Computed values

At the DFT-LDA level, Si3CSn2 [Imm2] shows a density of states N(E) averaged over approximately EF ± 0.4 eV of 0.232 states/eV per atom.
At the GAM level, LaScOTe2 [P4/nmm] (remark: doubtful) shows a density of states N(E) averaged over approximately EF ± 0.4 eV of 0.263 states/eV per atom.
At the DFT-LDA level, YZn2AlGa [F222] shows a density of states N(E) averaged over approximately EF ± 0.4 eV of 0.241 states/eV per atom and a ΔE_mix vs. I4/mmm YZn2Ga2 and I4/mmm YZn2Al2 of -4.863 meV per atom.
At the rMS-RPBEl level, MgAgSe2O6 [C2/m] shows a density of states N(E) averaged over approximately EF ± 0.4 eV of 0.206 states/eV per atom.